Calculated properties

Task: estimate the PBEsol result for the RhPd3As8 (0001) surface (R-3, no. 148) (slab thickness = 10.4 Å) (remark: doubtful: the cells may differ in a second way, such as a distortion that only some of them made, so their differences needn't come from the stated change).
Answer: density of states within about 0.2 eV of the Fermi energy 0.480 states/eV per atom

Q: What does r²SCAN give for the HfWSi2C4 (11-20) surface (P3m1, no. 156) (slab thickness = 4.8 Å)?
A: The density of states within about 0.2 eV of the Fermi energy is 0.257 states/eV per atom.

Task: estimate the LDA result for the ilmenite-type NaMnCl3 (0001) surface (slab thickness = 12.3 Å).
Answer: IP 6.6 eV

Task: estimate the HSE06 result for a neutral missing Pd atom (VPd) in Sc4Pt2PdCu (R-3m, no. 166) (supercell size: 32 atoms, reference: pure elements) (remark: doubtful: it includes the strain energy of another functional's geometry).
Answer: energy of formation 2.1 eV